[LAK on r2SCAN geometries] amorphous InGaZnO4 (cooled at 3 K/ps), O atom (of a hydroxyl; neighbours Ga at 1.84 Å (which has 4 O), Zn at 2.00 Å (5 O); H at 1.001 Å; 1.0 Å from the defect) at interstitial H (charge -1; as a hydroxyl; nearest metals Ga at 2.2 Å, In at 2.5 Å, Zn at 2.6 Å, Ga at 2.7 Å and Ga at 2.8 Å) (remark: such values missed their lab check; a learned potential made the glass; it may ionize in a larger cell; metals trap two of the electrons, and in HSE06 such forms are almost never as stable as charge +1; includes a lasting rearrangement of the glass): quadrupole coupling C_Q of ¹⁷O = 5.73 MHz, field-gradient asymmetry η = 0.65
[HSE] α-aluminium oxide, Agᵢ defect (remark: a lower state may be missing; the guest may have taken a host atom's site; a charge may not be stable; the carriers may be the host's own; this method missed its lab check): highest stable charge = 4 e
[r2SCAN+rVV10] Pca2₁ Hf₀.₅Zr₀.₅O₂ with 6.25% Sc on cation sites, compensated by vacancies on 1.56% of O sites, (111) film at +2% biaxial strain, one quasi-random Hf15Zr15Sc2O63 cell: mean Bader charge of Sc = 2.12 e, mean Bader charge of Hf = 2.73 e, mean Bader charge of Zr = 2.69 e, mean Bader charge of O = -1.36 e
[PBE0-D3(BJ)/SMD//B3LYP-D4] hydrolysis of the Si–C bond in Si(CH₂SiH₃)(OH)₂-CH₂SiH₃ (a cluster model of SiC or SiCO) by water in aqueous solution, 3 further explicit waters, in pure water, direct path with no adduct (remark: this method missed its lab check): Gibbs energy barrier at 25 °C (largest rise from the reactants or any minimum reached first) = 181.7 kJ/mol, log10 of the Eyring rate per bond in s⁻¹ (25 °C, in pure water) = -19.0
[ωB97X-D3(BJ)] gas-phase oxidative addition CoCp(CO) + SiH2Cl2 → CoH(SiHCl2)Cp(CO): reaction entropy at 298 K and 1 bar = -195.0 J/(mol K), zero-point contribution to the reaction enthalpy = 9.4 kJ/mol
[LAK] La2C3 (space group I-43d), r2SCAN structure: mean Fermi velocity = 1.71 ×10⁵ m/s
[LAK] substitutional Mg_Hf defect in an o-Hf₀.₅Zr₀.₅O₂ stack with TiN(111) contacts on both sides and 5.6×10¹⁴ cm⁻² of additional O, 3.0 Å from the electrode's outer plane at interface 1, at a site bonded to 7 O, 6.3×10¹³ per cm² (remark: one site in one model; the oxide holds a little charge at the Fermi level; only its sign was checked against measurements): shift of the electron barrier (positive if the effective work function rises) = 0.25 eV
[transition-state theory on rev-vdW-DF2//r2SCAN+rVV10] Si(111) with a single hydrogen atom chemisorbed on each first-layer silicon atom, etch step (*Si)GeHCl2 + HF(g) + H2O(g) → *SiH + GeHCl2F(g) + H2O(g) (HF breaking the last Ge-Si back bond, with H2O as the proton's relay), 1.15 nm² cell (remark: r2SCAN+rVV10 missed its lab check on barriers): log10 of the rate constant of crossing the barrier in s⁻¹ (from the adsorbed state, 25 °C) = -22.2, log10 of the rate constant of crossing the barrier in s⁻¹ (from the adsorbed state, 250 °C) = -8.0, log10 of the rate constant of crossing the barrier in s⁻¹ (from the adsorbed state, 600 °C) = -0.5
[r2SCAN+rVV10] bare W(110) slab, WCl5 adsorbed, 1.13 nm² cell (remark: a lower, reacted state exists): change in the cell's dipole moment on adsorption (positive if its positive end points outward) = -0.34 e Å, change in work function on adsorption = 0.53 eV, zero-point correction to the adsorption energy = 0.02 eV, harmonic entropy of adsorption (250 °C, 1 bar) = -201 J/(mol K)
[r2SCAN+rVV10] (101̄4) MgCl₂ surface, reaction Mg(hfac)* + Cl* + Hhfac(g) → Mg(hfac)2* + HCl(g) at a top Mg atom (originally bonded to 5 Cl), 1.56 nm² cell (remark: not checked against measurements): reaction energy of the ligand's uptake = -0.41 eV
[scalar-relativistic LDA] arsenic–xenon neutral-atom pair in isolation, lowest electronic state found, relative to the separate atoms (remark: not checked against measurements): interaction energy (0.7 Å apart) = 866.1 eV, interaction energy (0.8 Å apart) = 527.0 eV, interaction energy (0.9 Å apart) = 326.9 eV, interaction energy (1 Å apart) = 210.6 eV, interaction energy (1.1 Å apart) = 140.5 eV, interaction energy (1.2 Å apart) = 95.71 eV
[PBE0-D3(BJ)//ωB97X-D3(BJ)] cleavage of the NiBr–H bond in gas-phase NiHBr (remark: not checked against measurements): bond dissociation energy at 0 K = 2.31 eV
[ωB97X-D3(BJ)] pre-reactive complex in the gas-phase reaction of CH₃CH₂OH with Si(OCH₃)(OSiH₃)₃ to give CH₃OH and Si(OSiH₃)₃(OCH₂CH₃), singlet; second reactant: a molecular model of a methoxy group; surface modeled: silica: entropy at 298 K and 1 bar relative to the separated reactants = -189.7 J/(mol K), total Hirshfeld charge on the first reactant's atoms = 0.08 e
[ωB97M-V//ωB97X-D3(BJ)] dissociative (e,2e) reaction of gas-phase SiHFBr leading to neutral SiHF and the Br⁺ ion (remark: not checked against measurements): thermochemical threshold energy at 0 K = 14.19 eV
[harmonic transition-state theory on optB88-vdW//rev-vdW-DF2] the reaction B2* → 2 B* on Al-terminated RuAl(100) (remark: the same calculation in rev-vdW-DF2 missed its lab check on barriers; the saddle has no imaginary mode on a rigid slab): log10 of the forward rate constant in s⁻¹ (200 °C) = -0.6, log10 of the forward rate constant in s⁻¹ (300 °C) = 1.9, log10 of the forward rate constant in s⁻¹ (400 °C) = 3.6
[rev-vdW-DF2] unmodified copper (111), ordered monolayer of the thiol C11H22S (R-SH → RS* + ½ H2, R = undec-10-enyl), 3.64 molecules per nm², 1 per cell (remark: without the metal adatoms that real thiolates bind): number of gauche bonds in the tails = 0 per cell, mean number of bonds to the surface = 2 per molecule, mean bond length from the molecule's S to the surface's Cu = 2.28 Å
[ωB97M-V/SMD//B3LYP-D4] the second intermediate in the aqueous cleavage of the Si-N bond of SiF3-N(SiH3)2 (a cluster model of silicon nitride) by F⁻, 3 further explicit waters, etchant at 1 mol/L, associative path; at this point: adduct: Si-N Wiberg bond order (bond to the leaving group) = 0.60, intrinsic atomic orbital charge on the central Si = 1.94 e, intrinsic atomic orbital charge on the leaving N = -1.33 e, Si-O Wiberg bond order (new bond) = 0.35
[harmonic transition-state theory on rev-vdW-DF2] the reaction H2* → 2 H* on Rh(111) precovered with 3.0 PF3 per nm², 1.01 nm² cell (remark: this method missed its lab check on clean surfaces' barriers): log10 of the backward rate constant in s⁻¹ (300 °C, per site at unit coverages) = 9.1, log10 of the reaction probability per collision from the gas (300 °C, if the layer doesn't block it) = 0.0
[RPBE//rev-vdW-DF2] the reaction CH3C(CH)C(CH)CH3* + O* → CH3C(C)C(CH)CH3* + OH* on Ru(10-11) (remark: not checked against measurements): reaction energy (each species adsorbed separately) = -0.06 eV
[r2SCAN-D4//PBE0-D3(BJ)] gas-phase reaction Pb(OiPr)2 → PbH(OiPr) + Me2CO (remark: not checked against measurements; the saddle lies below the separated products): activation enthalpy at 298 K (one step) = 84.6 kJ/mol
[scalar-relativistic ωB97M-V] gallium–tantalum neutral-atom pair in isolation, lowest electronic state found, head-on collision, by centre-of-mass energy (remark: not checked against measurements; lacks spin-orbit coupling, which matters here): distance of closest approach (at 1 eV) = 2.011 Å, distance of closest approach (at 3 eV) = 1.869 Å, distance of closest approach (at 10 eV) = 1.639 Å, distance of closest approach (at 30 eV) = 1.391 Å, distance of closest approach (at 100 eV) = 1.115 Å
[r2SCAN-D4//ωB97X-D3(BJ)] gas-phase dissociative ionization e⁻ + TiF2(NMe2)2 → TiF2(NMe2) + NMe2⁺ + 2 e⁻ (remark: not checked against measurements; a ground state's spin is unsure; the ion is taken intact, though it has a lower isomer): thermochemical threshold energy at 0 K = 11.80 eV
[r2SCAN+rVV10] amorphous MoO3 with 4.1 OH per nm² (a model of molybdenum's native oxide), reaction [C6H6N]* + HfCl4 → Cl* + [C6H6N]HfCl3 at a full inhibitor layer of aniline (bound by aniline + OH* → C6H6N* + H2O; 2.7 per nm²), 1.46 nm² cell (remark: not checked against measurements; one patch of a glass that a learned potential made): reaction energy (from the separated reactants to the separated products) = 0.61 eV
[PBE0-D3(BJ)] the gas-phase reaction ZrCl4 → ZrCl3 + Cl (remark: not checked against measurements): reaction enthalpy at 298 K = 473.3 kJ/mol, reaction entropy at 298 K and 1 bar = 144 J/(mol K)